Computed values

Within HSE06+D3(BJ), NbWMoS6 [P3m1] is found to have a bulk modulus B of 74 GPa.